First-principles data

Calculations on NbCr2 [Fd-3m] (on the lattice of VCr2) with DFT (r2SCAN) (remark: without LO-TO splitting) yield a highest-frequency Γ mode without LO–TO splitting of 494 cm⁻¹.
With MACE-MPA-0 (machine-learned potential), we obtain for Ba2PbV6O18 [C222] an atomic volume of 16.3 Å3/atom.
With PET-MAD-S 1.6 (machine-learned potential), we obtain for HfFeIrIn [F-43m] (+1.2% equibiaxial strain in (110)) (remark: without LO-TO splitting) a highest-frequency Γ mode without LO–TO splitting of 215 cm⁻¹.
Calculations on Mg2HgSSe2 [P3m1] with DFT-PBEsol yield a c13 of 35.51 GPa, a c33 of 79.37 GPa, a c44 of 12.71 GPa, a Poisson's ratio (Hill) of 0.366, a polycrystalline longitudinal sound velocity of 3.880 km s⁻¹ and a transverse acoustic velocity v_T in polycrystalline form of 1.786 km s⁻¹.
Calculations on LiNiAl2 [Fm-3m] with DFT (r2SCAN) yield a λ of 0.230 and an electron MFP at 300 K of 21.84 nm.
With PET-MAD-S 1.6 (machine-learned potential), we obtain for Ca2ZnSi [Amm2] a lowest zone-centre optic mode frequency (negative when imaginary) of 139.4 cm⁻¹.
With DFT (r2SCAN), we obtain for Ag2CdGeS4 [I-4] (+0.75% equibiaxial strain in (001)) a strain energy per atom of 0.368 meV atom⁻¹ and a mean in-plane stress σ_∥ (positive = tensile) of 0.338 GPa.
With hybrid DFT (HSE06), we obtain for Al5C3N [P63mc] (+1.5% biaxial strain in the (10-10) plane) a computed direct band gap of 2.448 eV.
With PET-OMat-S (machine-learned potential), we obtain for ordered Ga0.5Al0.5N [P-4m2] (+0.8% equibiaxial strain in (001)) an atomic volume of 11.3 Å3/atom.
Calculations on SrBi2Se6 [P-31m] with DFT (r2SCAN) yield an atomic volume of 31.7 Å3/atom.
Calculations on chalcopyrite MgSnAs2 [I-42d] with vdW-DF3-opt2 yield a formation enthalpy of -0.31 eV atom⁻¹.
Calculations on Ca4Al3GaO10 [C2/m] with DFT-PBEsol (remark: doubtful) yield a hole eff. mass (directional harmonic avg.) of 1.293 m_0.
Calculations on Sn6PbSi3 [R3m] (same cell size and shape as Sn6GeSi3) with DFT-PBEsol yield an average DOS within approximately ±0.2 eV of the Fermi level of 0.193 states/eV per atom.
Calculations on V5Mo [P-3m1] with optB88-vdW yield an atomic volume of 13.8 Å3/atom.
Calculations on ordered In0.75Ga0.25As0.5Sb0.5 [Cm] with PET-OMat-S+D3(BJ) (machine-learned potential) yield an elastic-constant Debye temperature T_D of 219.9 K.
Calculations on PtO2F [C2221] with DFT (r2SCAN) (remark: doubtful: two programs disagree under PBEsol) yield a calculated density of 7.555 g/cm^3, a unit-cell edge length a of 6.427 Å, a cell parameter along the b axis of 6.448 Å and a c-axis length of 5.221 Å.